With r2SCAN, we obtain for a neutral Sr vacancy in Sr2InTaO6 (C2/m) (30-atom cell, from the pure elements) an E$_f$ of 9.84 eV.

Calculations on a neutral vacancy on the Se sublattice (VSe) (site 5 of 5) in monoclinic W$_2$Mo$_3$S$_5$Se$_5$ (Cm) (30-atom supercell, referenced to the pure elements) with HSE06+D3(BJ) (remark: doubtful: it includes the strain energy of another functional's geometry) yield an E$_f$ of 3.50 eV.

With OFR2, we obtain for a neutral B interstitial in LaYAl2 (Fm-3m) (32-atom cell, from the pure elements) (remark: doubtful: it includes the strain energy of another functional's geometry) an E$_f$ of 0.72 eV.

With PBEsol, we obtain for a neutral vacancy on the Sn sublattice (VSn) (next to 3 S and 3 Se) in a sheet of Sn$_2$PtS$_4$Se$_2$ (27-atom supercell, referenced to the pure elements) an E$_f$ of 2.96 eV.

Calculations on a neutral vacancy on the Sc sublattice (VSc) (site 3 of 3) in trigonal scandium hafnium tin carbide (Sc$_3$HfSn$_2$C$_2$) (P3m1) (32-atom supercell, referenced to the pure elements) with r2SCAN+SOC (remark: doubtful: it includes the strain energy of another functional's geometry) yield an E$_f$ of 5.10 eV.

Calculations on a neutral vacancy on the Ta sublattice (VTa) in tetragonal tantalum aluminum silicide (Ta$_4$AlSi) (P4/mcc) (24-atom supercell, referenced to the pure elements) with MACE-MPA-0 (machine-learned potential) yield an E$_f$ of 3.22 eV.

Calculations on a neutral Cu vacancy in CuGaSiSe4 (I-4) (35-atom cell, from the pure elements) with LDA (remark: doubtful: it includes the strain energy of another functional's geometry) yield an E$_f$ of 1.05 eV.

Calculations on a neutral vacancy on the Co sublattice (VCo) in tetragonal TiCoAl intermetallic (I4mm) (27-atom supercell, referenced to the pure elements) with r2SCAN yield an E$_f$ of 1.22 eV.